{"compound": "Al4As4CaCd7S8", "space_group": "R3m, No. 160", "method": "r2SCAN+rVV10", "Young's modulus [GPa]": 48}
{"compound": "HMnTi", "space_group": "P4/mmm, No. 123", "method": "DFT-r2SCAN", "largest atomic moment [μB]": 2.95, "magnetisation [T]": 0.00, "size of the spin polarisation at Fermi level [%]": 0.00, "lead of parallel spins over the best other order [meV per magnetic atom]": -147}
{"compound": "(11-20) Al2As4Ga2SSeZn2 surface", "space_group": "P3m1, No. 156", "method": "DFT-r2SCAN", "surface energy [J/m2]": 0.67}
{"compound": "BaC5Ga4", "space_group": "P21/m, No. 11", "method": "r2SCAN+rVV10", "density [g/cm³]": 5.02, "energy above competing phases [meV/atom]": 40, "cohesive energy [eV/atom]": 5.51, "states at Fermi level [per eV per atom]": 0.18}
{"compound": "CoGeRh", "space_group": "Pnma, No. 62", "method": "DFT-r2SCAN", "energy of formation [eV/atom]": -0.24}
{"compound": "Mn6NbW", "space_group": "Cmme, No. 67", "method": "DFT-r2SCAN", "largest atomic moment [μB]": 3.90, "magnetisation [T]": 0.00, "size of the spin polarisation at Fermi level [%]": 0.00}
{"compound": "BiCoGaO6", "space_group": "Pnma, No. 62", "method": "r2SCAN+U+rVV10", "density [g/cm³]": 6.83, "energy above competing phases [meV/atom]": 73}
{"compound": "(211) CrIn2Ti5 surface", "space_group": "I4/mcm, No. 140", "method": "DFT-r2SCAN", "surface energy [J/m2]": 1.59}